Computed values

monoclinic CaH2PbO2Br2 in Cm, No. 8, S-on-O substitution (SO) (3-fold site), site fraction 1/8 by SevenNet-l3i5 (machine-learned potential) => substitutional energy 2.92 eV
ScGeNbO6 in P42nm by DFT-HSE06 => calculated widest gap in the density of states around EF 3.644 eV, calculated energy of the lowest unoccupied state relative to the highest occupied state 3.644 eV
rhombohedral Mg2IrAl3 in R-3m, No. 166, Ag-on-Ir substitution (AgIr), site fraction 1/8 by DFT-PBEsol => density of states within about 0.4 eV of the Fermi energy 0.371 states/eV per atom
Ag4Al3, slab model of the (100) surface, t_film ≈ 11 Å, surface ∥ parent {211}_cubic by HSE12s => WF 4.42 eV
tetragonal ZrNiCuSi2 in I-4m2, No. 119, Y-on-Zr substitution (YZr), site fraction 1/5 by DFT-HSE06 => substitutional energy -0.01 eV
cubic Ir2ZnGa in Fm-3m, No. 225 by AM05 (remark: doubtful) => density of states within about 0.4 eV of the Fermi energy 0.328 states/eV per atom
Ge6S3SeTe2 in P1, Bi substituting for Te (site 1 of 2), 1 in 4 by AM05 (remark: doubtful: it includes the strain energy of another functional's geometry) => substitutional energy 0.91 eV
cubic Cr4SnS8(001) slab in F-43m, No. 216, 15.0-Å-thick slab by DFT (LDA) => total magnetic moment per atom 0.89 μ_B/atom